Computed values

crystal	symmetry	system	method	remark	result
CaRuCuSi2	I-4m2	(100) surface, 8.0 Å film	r2SCAN	-	work function Φ 3.94 eV
hexagonal mercury(II) oxide	-	Se_O center, 1/12 substitution	rev-vdW-DF2	-	substitutional energy 1.05 eV
NaLiZnSe2	C2/m	(010) surface, 8.1 Å film	PBEsol	-	calculated minimum vertical band gap 1.917 eV
Pt7Ag5	C2/m	(001) surface, 20.6 Å film	v2-sregTM	-	work function Φ 5.26 eV
AlLa2Si(0 1 0)	Pmc2_1, no. 26	18.2 Å thin film	r2SCAN	-	calculated Eg 0.00 eV
Al2GdSi2(11-20)	P-3m1, no. 164	8.3 Å thin film	HSE06	-	calculated Eg 0.00 eV
Ga4PtIr3Sr2	P-4m2, no. 115	Li_Ga center (site 1 of 3), 1/16 substitution	BEEF-vdW	doubtful: it includes the strain energy of another functional's geometry	substitutional energy 0.81 eV
Ag2TeS	Cmc2_1, no. 36	-	PBEsol	-	volume 23.6 A^3/atom
Cu3AsS4	P-43m, no. 215	P_Cu center, 1/12 substitution	r2SCAN	-	substitutional energy 1.26 eV
TiZrN(0 1 0)	C2/m, no. 12	7.9 Å thin film	HSEsol	doubtful: it includes the strain energy of another functional's geometry	surface energy 2.47 J/m²
NaIrS2	P-3m1	(10-10) surface, 9.4 Å film	SCAN	doubtful: it includes the strain energy of another functional's geometry	surface energy 0.95 J/m²
Ga5CuTi4(1 1 0)	P4/m, no. 83	17.5 Å thin film	r2SCAN	-	work function Φ 3.60 eV
Bi2Sn2Cs2I3Br9	P1, no. 1	-	PBEsol	-	conduction-band effective mass 0.66 m₀
WCa2O5(0 0 1)	C2, no. 5	16.1 Å thin film	r2SCAN	-	surface energy 0.68 J/m²
Ni4Pt7(1 0 0)	P-1, no. 2	13.6 Å thin film	PBEsol	-	mean NN distance 2.572 Å; distance between the top and bottom atomic planes of the slab 12.74 Å; shortest interatomic distance 2.488 Å
Fe6ZrP4	P-6m2, no. 187	neutral V_Fe center (4-fold site), 33 atoms per supercell, pure elements as reference	LDA	doubtful: it includes the strain energy of another functional's geometry	E_f 1.68 eV
Al2GaScN4	Pm, no. 6	-	r2SCAN	-	harmonic average of the effective mass of holes over crystal directions 2.914 m₀
LaPt4	I4/mmm	-	PET-MAD-S 1.6 (machine-learned potential)	-	volume 19.1 A^3/atom
SnSi8C	P1, no. 1	neutral V_Si center (site 7 of 8), 30-atom supercell	SOGGA	-	calculated energy gap between occupied and unoccupied states 0.000 eV
Cd2TeSe	P-4m2, no. 115	-	PBEsol	-	volume 30.9 A^3/atom
BiInTe(0 1 0)	Pnma, no. 62	8.9 Å thin film	HSE06	-	ionization potential (IP) 4.74 eV
Al2V3HfC2	P3m1, no. 156	neutral v_V center (site 3 of 3), 32-atom supercell	r2SCAN+SOC	-	density of states N(E) averaged over approximately EF ± 0.4 eV 0.492 states/eV per atom
Ni5Pt2Co2	C2/m, no. 12	-	r2SCAN	-	unit-cell edge length a 10.79 Å; unit-cell edge length b 3.629 Å; unit-cell parameter c 5.725 Å; density ρ 12.53 g cm⁻³; mean NN distance 2.479 Å; β angle of the conventional unit cell 108.6 °
PdCo(10-10)	P-3m1, no. 164	4.6 Å thin film	PBEsol+DMFT	-	largest lasting magnetic moment of any d shell in the paramagnetic regime 1.621 μ_B; maximum instantaneous local moment of a d shell 1.899 μ_B; quasiparticle mass enhancement 4.078